Computed values

Mg₂CrFeAl₂O₈ (#44) / r2SCAN (remark: not the ground state) / bulk modulus: 192 GPa
Hf₂IrPd (#63) / PBEsol / bulk modulus: 181 GPa
Sc₄AlAs₃Se₃ (#25) / r2SCAN / bulk modulus: 35 GPa
Sc₅GaTe₄ (#87) / MACE-MPA-0 (machine-learned potential) / bulk modulus: 60 GPa
Cd2Hg2STe3 (Cm) / PET-OMAD-S (machine-learned potential) / bulk modulus: 43 GPa
ordered In₀.₅Al₀.₅Te (#160) / PET-OMAD-S (machine-learned potential) / bulk modulus: 40 GPa
Pd2AuSn4 (R-3m) / PET-OMat-S (machine-learned potential) / bulk modulus: 78 GPa
Fe₅Ni₇ (#12) / PBEsol / bulk modulus: 215 GPa
RbKSc₂As₂O (#107) / PBEsol / bulk modulus: 36 GPa
Mg₂Zn₄GeO₈ (#139) / MACE-MPA-0 (machine-learned potential) / bulk modulus: 142 GPa
Mg2Zn3S5 (C2) / PBEsol / bulk modulus: 69 GPa
LaRhNiAl₂ (#129) / MACE-MPA-0 (machine-learned potential) / bulk modulus: 83 GPa
MgLaRhGe₂ (#119) / PET-OMat-S (machine-learned potential) / bulk modulus: 90 GPa
VPd₂Zn (#123) / SevenNet-l3i5 (machine-learned potential) / bulk modulus: 122 GPa
Co₂Pt₂Cu₃ (#160) / EAM (force field) / bulk modulus: 162 GPa
Nb₄Mn₅Al (#123) / MACE-MPA-0 (machine-learned potential) / bulk modulus: 195 GPa